[DFT (PBEsol)] P42/nmc tetragonal HfO2, Ba on 6.25% of cation sites, compensating O vacancies on 3.12% of O sites, on a (111) polar-phase template at +2% epitaxial strain, in its own energetically favored orientation, one Hf30Ba2O62 quasirandom configuration (remark: the same calculation in r2SCAN+rVV10 missed its lab check; the tetragonal cell is distorted, and is tetragonal only on average): average low-frequency dielectric constant at constant strain = 28.9, clamped static out-of-plane κ for a fourfold axis about 55° to the film normal = 25.0, smallest principal component of the clamped static dielectric tensor = 22.6, intermediate principal component of the static permittivity tensor (clamped) = 29.6, greatest principal value of the static relative permittivity tensor at zero strain change = 34.6
[HSE06 hybrid DFT] V_O + N near the interface of m-HfO2(001) on amorphous SiO2, z = 0.8 Å into m-HfO2, with z = 0 at interface 2 (remark: one site in one model; this method missed its lab check): isotropic 14N hyperfine splitting constant of the atom bearing the most spin density, in the +2 charge state = 28.3 MHz
[ωB97M-V/SMD//B3LYP-D4] ClO⁻-mediated Ge–Ge bond oxidation of the Ge model cluster GeH(GeH3)2–GeH3 in water, 3 additional explicit water molecules, 1 M etchant, single-step oxidation (remark: this method missed its lab check; only the oxidant's O transfer was searched, and its Cl transfer may be much faster; ωB97M-V's barriers for Ge and SiGe are far above those from measured etch rates): Δ‡G at 25 °C (greatest increase from the reactants or any preceding local minimum) = 123.2 kJ mol⁻¹, common logarithm of the transition-state theory (TST) rate per bond per second in 1 molar etchant at 25 °C = -8.8, log_10 of the per-bond second-order Eyring rate constant (M⁻¹ s⁻¹) at 25 °C in the dilute limit = -8.8
[r2SCAN meta-GGA] polar orthorhombic (Pca21) ZrO2 with N on 3.12% of the anion sites and compensating vacancies on 1.56% of the O sites, (001) film at 0% biaxial strain, Zr32O61N2 cell, lowest unconstrained path found for polarization reversal in 32 formula units (remark: not checked against measurements; its saddle is one of uniform reversal): ΔE_sw (switching barrier) = 33.0 meV per formula unit
[detailed balance with unit sticking on optB88-vdW//rev-vdW-DF2] Co(0001) with adsorbed (CH3)2NNH2 (remark: the same calculation in rev-vdW-DF2 missed its lab check on binding energies): common logarithm of the desorption rate coefficient k_des in s⁻¹ at 200 °C = 4.2, common logarithm of the desorption rate coefficient k_des in s⁻¹ at 300 °C = 6.5, common logarithm of the desorption rate coefficient k_des in s⁻¹ at 400 °C = 8.1
[r2SCAN on HSE06 geometries] monoclinic HfO2 [P21/c], La on Hf's site next to La on Hf's site, charge -1, spin 1/2, about C1 symmetry, nucleus: La with 7 O at 2.20 to 2.54 Å, part of the defect, 2.54 Å from the atom with the most spin (remark: this charge is never the stable one): net spin within the atom's Voronoi cell = 0.004 electrons
[TASK] V_In near the interface of coherently strained In0.5Ga0.5As on InP(001), interface 1, 3.7 Å into InP, 4×P coordination (remark: one site in one model; shallow levels aren't counted; the defect moves or rebonds away from this site): stable charge state q at E_F = E_V (In0.5Ga0.5As) = 1 e, stable charge state for the Fermi level at the In0.5Ga0.5As conduction band minimum = -3 e
[optB88-vdW//rev-vdW-DF2] dissociation of adsorbed NH2NH into adsorbed NH2N and H on Ir(100) (remark: the same calculation in rev-vdW-DF2 missed its lab check): forward activation barrier from the adsorbed reactant = 1.14 eV
[r2SCAN+rVV10] single Pt atom adsorbed on Rh(111), unreacted adsorbed state (remark: this method missed its lab check; the slab's magnetism may be an artefact): binding energy relative to the free atom (positive = bound) = 4.95 eV
[transition-state theory on RPBE//r2SCAN+rVV10] stepped 4H-SiC(000-1) surface with bilayer steps, H-terminated except at the reaction site, reaction SiF4(g) → SiF3* + F* (dissociative adsorption; SiF3 goes to the Si atom and F to the C atom) at an atom of a step's edge and the lower terrace's nearest (bare Si and bare C), periodic surface cell, 2.62 nm² (remark: r2SCAN+rVV10 missed its lab check on barriers; a barrierless path may exist; a lower path may exist): log rate (base 10, s⁻¹ per free site) with the gas at 1 Torr as the initial state, at 1100 °C = -2.0, log rate (base 10, s⁻¹ per free site) with the gas at 1 Torr as the initial state, at 1350 °C = -1.1, log rate (base 10, s⁻¹ per free site) with the gas at 1 Torr as the initial state, at 1600 °C = -0.5
[r2SCAN meta-GGA] NbSi2 [P6_222, #180], free-standing [2-1-10] nanowire (d = 0.59 nm), 9 atoms/cell, cell formula Nb3Si6 (remark: partly reconstructed from the ideal cut; magnetic here, unlike the bulk, perhaps spuriously; functionals differ widely on its moments; another spin state competes): N(E_F) = 0.408 states/(eV atom)
[r2SCAN meta-GGA] wurtzite AlN [P63mc], Ca on Al's site next to Ca on Al's site, in its lowest form at each charge (remark: not checked against measurements): lowest eigenvalue of the elastic dipole tensor in charge state 0 (positive for lattice expansion) = 23.8 eV, second-largest principal component of the elastic dipole tensor for charge state 0 (positive if the defect expands the lattice) = 34.7 eV, elastic dipole tensor, max. principal value (q = 0, > 0 for expansion) = 36.6 eV